## Ba$_{3}$IrO$_{9}$Rh$_{2}$ in R$\bar{3}$m, rhombohedral
r2SCAN meta-GGA results
PDOS(E$_{F}$) of barium 5d orbitals per eV per atom of Ba: 0.061
PDOS(E$_{F}$) of rhodium 4d orbitals per eV per atom of Rh: 0.94
PDOS(E$_{F}$) of iridium 5d orbitals per eV per atom of Ir: 1.02
PDOS(E$_{F}$) of oxygen 2p orbitals per eV per atom of O: 0.32

## BaCl$_{4}$Cr in C2/m, monoclinic
r2SCAN+U+rVV10 results
⟨V$_{Bader}$⟩(Ba): 26.3 Å3
⟨V$_{Bader}$⟩(Cr): 15.2 Å3
⟨V$_{Bader}$⟩(Cl): 31.5 Å3